Computed values

crystal & theory & distance to the closest Nb atom at the transition state for the easiest surface hop [angstrom] & vertical distance above the clean surface's outermost atom at the saddle of the minimum-barrier hop [angstrom] & Bader charge at the saddle point for the most favorable hop [e] & magnitude of the Hirshfeld atomic spin population N↑ − N↓ of the adatom at the easiest hop's saddle point [μ_B] \\
\hline
single Ag adatom on the Nb(110) surface & r2SCAN+rVV10 & 2.74 & 2.24 & -0.41 & 0.00 \\